Relaxed structures from a DFT study of these cases:
- a 2-atom Nb cluster on Mo(110)
- a single Nb adatom on Mo(110)
- a 3-atom Nb cluster on Mo(110)
- a 4-atom Nb cluster on Mo(110)
- a 5-atom Nb cluster on Mo(110)
- a 6-atom Nb cluster on Mo(110)

They can include metastable forms and reference structures, such as a clean host or a free molecule. Learned potentials proposed many of the starting structures, and made any amorphous part.

A slab (Mo96Nb6), relaxed in RPBE with the first 48 atoms held:
102
Lattice="10.9981 -7.7769 0 7.3321 10.3691 0 0 0 25.4533" pbc="T T F"
Mo 7.332 -5.185 2.02
Mo 10.081 -5.185 2.02
Mo 3.667 -2.592 2.02
Mo 6.416 -2.592 2.02
Mo 9.165 -2.592 2.02
Mo 11.915 -2.592 2.02
Mo 0 0 2.02
Mo 2.749 0 2.02
Mo 5.499 0 2.02
Mo 8.248 0 2.02
Mo 10.998 0 2.02
Mo 13.748 0 2.02
Mo 1.833 2.592 2.02
Mo 4.583 2.592 2.02
Mo 7.332 2.592 2.02
Mo 10.081 2.592 2.02
Mo 12.832 2.592 2.02
Mo 15.581 2.592 2.02
Mo 3.667 5.185 2.02
Mo 6.416 5.185 2.02
Mo 9.165 5.185 2.02
Mo 11.915 5.185 2.02
Mo 5.499 7.777 2.02
Mo 8.248 7.777 2.02
Mo 9.165 -6.481 4.265
Mo 5.499 -3.889 4.265
Mo 8.248 -3.889 4.265
Mo 10.998 -3.889 4.265
Mo 1.833 -1.296 4.265
Mo 4.583 -1.296 4.265
Mo 7.332 -1.296 4.265
Mo 10.081 -1.296 4.265
Mo 12.832 -1.296 4.265
Mo 0.916 1.296 4.265
Mo 3.667 1.296 4.265
Mo 6.416 1.296 4.265
Mo 9.165 1.296 4.265
Mo 11.915 1.296 4.265
Mo 14.664 1.296 4.265
Mo 2.749 3.889 4.265
Mo 5.499 3.889 4.265
Mo 8.248 3.889 4.265
Mo 10.998 3.889 4.265
Mo 13.748 3.889 4.265
Mo 4.583 6.48 4.265
Mo 7.332 6.48 4.265
Mo 10.081 6.48 4.265
Mo 6.416 9.073 4.265
Mo 10.079 -5.184 6.511
Mo 3.669 -2.593 6.511
Mo 6.423 -2.587 6.519
Mo 9.17 -2.591 6.519
Mo 11.932 -2.577 6.503
Mo 14.671 -2.574 6.515
Mo 2.763 0.008 6.494
Mo 5.51 0.021 6.512
Mo 8.252 -0.003 6.515
Mo 10.996 0.003 6.514
Mo 13.737 0.011 6.528
Mo 1.843 2.594 6.496
Mo 4.59 2.617 6.518
Mo 7.343 2.581 6.528
Mo 10.083 2.589 6.514
Mo 12.828 2.595 6.515
Mo 15.57 2.571 6.512
Mo 18.317 2.585 6.494
Mo 6.409 5.166 6.515
Mo 9.148 5.17 6.503
Mo 11.91 5.183 6.519
Mo 14.656 5.179 6.519
Mo 5.492 7.752 6.518
Mo 8.239 7.776 6.496
Mo 15.559 -1.293 8.65
Mo 5.521 3.886 8.649
Mo 5.553 -3.914 8.721
Mo 8.195 -3.862 8.722
Mo 13.734 -3.892 8.688
Mo 1.832 -1.28 8.743
Mo 7.347 -1.311 8.691
Mo 10.065 -1.3 8.676
Mo 12.79 -1.296 8.664
Mo 0.917 1.28 8.743
Mo 6.424 1.271 8.67
Mo 9.187 1.296 8.668
Mo 11.892 1.296 8.668
Mo 14.656 1.321 8.67
Mo 8.289 3.888 8.665
Mo 11.014 3.892 8.676
Mo 13.733 3.903 8.691
Mo 7.346 6.484 8.688
Mo 9.141 -6.457 8.757
Mo 10.993 -3.887 8.768
Mo 4.607 -1.32 8.757
Mo 3.704 1.291 8.753
Mo 17.376 1.3 8.753
Mo 10.087 6.479 8.768
Nb 12.84 -5.164 10.793
Nb 10.088 -5.132 10.785
Nb 10.991 7.725 10.785
Nb 8.24 7.756 10.793
Nb 10.96 -7.722 10.878
Nb 2.787 -0.054 10.878

A slab (Mo96Nb6), relaxed in PBEsol with the first 48 atoms held:
102
Lattice="10.8412 -7.6659 0 7.2275 10.2212 0 0 0 25.0901" pbc="T T F"
Mo 7.227 -5.111 1.991
Mo 9.938 -5.111 1.991
Mo 3.614 -2.555 1.991
Mo 6.324 -2.555 1.991
Mo 9.034 -2.555 1.991
Mo 11.745 -2.555 1.991
Mo 0 0 1.991
Mo 2.71 0 1.991
Mo 5.42 0 1.991
Mo 8.13 0 1.991
Mo 10.841 0 1.991
Mo 13.552 0 1.991
Mo 1.807 2.555 1.991
Mo 4.517 2.555 1.991
Mo 7.227 2.555 1.991
Mo 9.937 2.555 1.991
Mo 12.649 2.555 1.991
Mo 15.359 2.555 1.991
Mo 3.614 5.111 1.991
Mo 6.324 5.111 1.991
Mo 9.035 5.111 1.991
Mo 11.745 5.111 1.991
Mo 5.42 7.666 1.991
Mo 8.13 7.666 1.991
Mo 9.034 -6.388 4.205
Mo 5.42 -3.833 4.205
Mo 8.13 -3.833 4.205
Mo 10.841 -3.833 4.205
Mo 1.807 -1.277 4.205
Mo 4.517 -1.277 4.205
Mo 7.227 -1.278 4.205
Mo 9.938 -1.278 4.205
Mo 12.649 -1.277 4.205
Mo 0.903 1.277 4.205
Mo 3.614 1.277 4.205
Mo 6.324 1.277 4.205
Mo 9.034 1.277 4.205
Mo 11.745 1.277 4.205
Mo 14.455 1.277 4.205
Mo 2.71 3.833 4.205
Mo 5.42 3.833 4.205
Mo 8.13 3.833 4.205
Mo 10.841 3.833 4.205
Mo 13.552 3.833 4.205
Mo 4.517 6.388 4.205
Mo 7.227 6.388 4.205
Mo 9.938 6.388 4.205
Mo 6.324 8.944 4.205
Mo 9.932 -5.108 6.415
Mo 3.619 -2.558 6.415
Mo 6.332 -2.552 6.423
Mo 9.036 -2.556 6.424
Mo 11.756 -2.546 6.411
Mo 14.46 -2.541 6.425
Mo 2.724 0.005 6.399
Mo 5.43 0.014 6.418
Mo 8.133 -0.004 6.42
Mo 10.838 0.001 6.419
Mo 13.541 0.01 6.433
Mo 7.238 2.545 6.433
Mo 15.349 2.541 6.418
Mo 1.815 2.554 6.4
Mo 4.525 2.574 6.425
Mo 9.94 2.554 6.419
Mo 12.646 2.559 6.42
Mo 18.055 2.55 6.399
Mo 6.319 5.096 6.425
Mo 9.023 5.101 6.412
Mo 11.743 5.111 6.424
Mo 14.447 5.107 6.423
Mo 5.413 7.647 6.424
Mo 8.123 7.668 6.4
Mo 12.609 -1.274 8.547
Mo 15.333 -1.275 8.534
Mo 9.053 1.28 8.546
Mo 11.725 1.275 8.546
Mo 5.446 3.831 8.534
Mo 8.169 3.829 8.547
Mo 9.004 -6.368 8.625
Mo 5.47 -3.861 8.599
Mo 8.082 -3.805 8.599
Mo 10.837 -3.829 8.637
Mo 13.542 -3.832 8.564
Mo 1.806 -1.26 8.595
Mo 4.547 -1.298 8.625
Mo 7.246 -1.286 8.571
Mo 9.923 -1.276 8.555
Mo 0.904 1.26 8.595
Mo 3.658 1.279 8.62
Mo 6.34 1.257 8.553
Mo 14.439 1.298 8.553
Mo 17.121 1.276 8.62
Mo 10.856 3.832 8.555
Mo 13.533 3.842 8.571
Mo 7.237 6.387 8.565
Mo 9.942 6.384 8.637
Nb 9.958 -5.079 10.624
Nb 1.82 2.568 10.629
Nb 10.821 7.635 10.625
Nb 8.118 7.653 10.629
Nb 10.807 -7.622 10.711
Nb 2.745 -0.043 10.711

A slab (Mo96Nb6), relaxed in RPBE with the first 48 atoms held:
102
Lattice="10.9981 -7.7769 0 7.3321 10.3691 0 0 0 25.4533" pbc="T T F"
Mo 7.332 -5.185 2.02
Mo 10.081 -5.185 2.02
Mo 3.667 -2.592 2.02
Mo 6.416 -2.592 2.02
Mo 9.165 -2.592 2.02
Mo 11.915 -2.592 2.02
Mo 0 0 2.02
Mo 2.749 0 2.02
Mo 5.499 0 2.02
Mo 8.248 0 2.02
Mo 10.998 0 2.02
Mo 13.748 0 2.02
Mo 1.833 2.592 2.02
Mo 4.583 2.592 2.02
Mo 7.332 2.592 2.02
Mo 10.081 2.592 2.02
Mo 12.832 2.592 2.02
Mo 15.581 2.592 2.02
Mo 3.667 5.185 2.02
Mo 6.416 5.185 2.02
Mo 9.165 5.185 2.02
Mo 11.915 5.185 2.02
Mo 5.499 7.777 2.02
Mo 8.248 7.777 2.02
Mo 9.165 -6.481 4.265
Mo 5.499 -3.889 4.265
Mo 8.248 -3.889 4.265
Mo 10.998 -3.889 4.265
Mo 1.833 -1.296 4.265
Mo 4.583 -1.296 4.265
Mo 7.332 -1.296 4.265
Mo 10.081 -1.296 4.265
Mo 12.832 -1.296 4.265
Mo 0.916 1.296 4.265
Mo 3.667 1.296 4.265
Mo 6.416 1.296 4.265
Mo 9.165 1.296 4.265
Mo 11.915 1.296 4.265
Mo 14.664 1.296 4.265
Mo 2.749 3.889 4.265
Mo 5.499 3.889 4.265
Mo 8.248 3.889 4.265
Mo 10.998 3.889 4.265
Mo 13.748 3.889 4.265
Mo 4.583 6.48 4.265
Mo 7.332 6.48 4.265
Mo 10.081 6.48 4.265
Mo 6.416 9.073 4.265
Mo 7.339 -5.175 6.534
Mo 10.065 -5.184 6.507
Mo 6.421 -2.608 6.507
Mo 9.165 -2.593 6.495
Mo 11.922 -2.568 6.494
Mo 2.746 -0.005 6.516
Mo 5.49 0.018 6.503
Mo 8.269 0.015 6.494
Mo 11.021 0.031 6.487
Mo 13.767 -0.004 6.532
Mo 1.853 2.59 6.503
Mo 4.577 2.584 6.517
Mo 7.327 2.596 6.526
Mo 10.071 2.609 6.532
Mo 12.825 2.584 6.511
Mo 15.573 2.586 6.52
Mo 3.672 5.181 6.526
Mo 6.412 5.179 6.512
Mo 9.16 5.183 6.517
Mo 11.911 5.175 6.52
Mo 5.499 7.772 6.517
Mo 8.248 7.775 6.513
Mo 10.984 7.763 6.516
Mo 7.324 10.352 6.516
Mo 11.921 1.305 8.639
Mo 11.042 -3.94 8.666
Mo 4.51 -1.288 8.707
Mo 7.269 -1.272 8.666
Mo 12.862 -1.323 8.705
Mo 10.148 -1.203 8.696
Mo 0.948 1.231 8.707
Mo 3.655 1.281 8.7
Mo 6.406 1.295 8.713
Mo 9.13 1.317 8.705
Mo 14.684 1.266 8.665
Mo 2.752 3.879 8.713
Mo 5.493 3.88 8.665
Mo 8.232 3.886 8.687
Mo 10.963 3.896 8.665
Mo 13.755 3.899 8.673
Mo 4.586 6.464 8.687
Mo 7.323 6.468 8.66
Mo 10.071 6.493 8.684
Mo 6.431 9.067 8.684
Mo 9.156 9.061 8.703
Mo 16.51 3.872 8.762
Mo 12.812 6.487 8.762
Mo 8.309 -3.803 8.903
Nb 10.257 -5.282 10.8
Nb 6.266 -2.459 10.8
Nb 14.607 5.104 10.813
Nb 10.927 -2.556 10.865
Nb 8.613 -0.919 10.864
Nb 8.591 -3.403 12.01

A slab (Mo96Nb6), relaxed in PBEsol with the first 48 atoms held:
102
Lattice="10.8412 -7.6659 0 7.2275 10.2212 0 0 0 25.0901" pbc="T T F"
Mo 7.227 -5.111 1.991
Mo 9.938 -5.111 1.991
Mo 3.614 -2.555 1.991
Mo 6.324 -2.555 1.991
Mo 9.034 -2.555 1.991
Mo 11.745 -2.555 1.991
Mo 0 0 1.991
Mo 2.71 0 1.991
Mo 5.42 0 1.991
Mo 8.13 0 1.991
Mo 10.841 0 1.991
Mo 13.552 0 1.991
Mo 1.807 2.555 1.991
Mo 4.517 2.555 1.991
Mo 7.227 2.555 1.991
Mo 9.937 2.555 1.991
Mo 12.649 2.555 1.991
Mo 15.359 2.555 1.991
Mo 3.614 5.111 1.991
Mo 6.324 5.111 1.991
Mo 9.035 5.111 1.991
Mo 11.745 5.111 1.991
Mo 5.42 7.666 1.991
Mo 8.13 7.666 1.991
Mo 9.034 -6.388 4.205
Mo 5.42 -3.833 4.205
Mo 8.13 -3.833 4.205
Mo 10.841 -3.833 4.205
Mo 1.807 -1.277 4.205
Mo 4.517 -1.277 4.205
Mo 7.227 -1.278 4.205
Mo 9.938 -1.278 4.205
Mo 12.649 -1.277 4.205
Mo 0.903 1.277 4.205
Mo 3.614 1.277 4.205
Mo 6.324 1.277 4.205
Mo 9.034 1.277 4.205
Mo 11.745 1.277 4.205
Mo 14.455 1.277 4.205
Mo 2.71 3.833 4.205
Mo 5.42 3.833 4.205
Mo 8.13 3.833 4.205
Mo 10.841 3.833 4.205
Mo 13.552 3.833 4.205
Mo 4.517 6.388 4.205
Mo 7.227 6.388 4.205
Mo 9.938 6.388 4.205
Mo 6.324 8.944 4.205
Mo 7.237 -5.098 6.439
Mo 9.923 -5.114 6.41
Mo 6.326 -2.57 6.41
Mo 9.033 -2.557 6.4
Mo 11.751 -2.534 6.397
Mo 2.706 -0.007 6.421
Mo 5.409 0.016 6.407
Mo 8.149 0.013 6.398
Mo 10.863 0.031 6.391
Mo 13.569 -0.005 6.437
Mo 1.826 2.549 6.407
Mo 4.511 2.547 6.422
Mo 12.644 2.55 6.417
Mo 7.22 2.559 6.43
Mo 9.927 2.571 6.437
Mo 15.354 2.552 6.426
Mo 3.619 5.105 6.43
Mo 6.321 5.106 6.414
Mo 9.03 5.11 6.421
Mo 11.743 5.105 6.427
Mo 5.421 7.662 6.421
Mo 8.13 7.665 6.417
Mo 10.828 7.655 6.42
Mo 7.221 10.205 6.42
Mo 10.89 -3.884 8.528
Mo 7.163 -1.249 8.528
Mo 14.474 1.245 8.546
Mo 11.749 1.284 8.521
Mo 5.418 3.829 8.545
Mo 10.804 3.84 8.546
Mo 13.553 3.835 8.548
Mo 7.218 6.375 8.537
Mo 4.441 -1.266 8.586
Mo 12.681 -1.303 8.585
Mo 10.005 -1.183 8.559
Mo 0.939 1.21 8.585
Mo 3.607 1.269 8.576
Mo 6.314 1.279 8.591
Mo 8.999 1.301 8.585
Mo 2.714 3.824 8.591
Mo 8.114 3.829 8.567
Mo 16.271 3.813 8.633
Mo 4.519 6.371 8.567
Mo 9.923 6.398 8.563
Mo 12.626 6.391 8.633
Mo 6.338 8.933 8.563
Mo 9.022 8.926 8.581
Mo 8.196 -3.741 8.765
Nb 10.108 -5.205 10.635
Nb 6.179 -2.426 10.634
Nb 14.397 5.029 10.646
Nb 10.77 -2.521 10.694
Nb 8.49 -0.908 10.694
Nb 8.465 -3.361 11.813
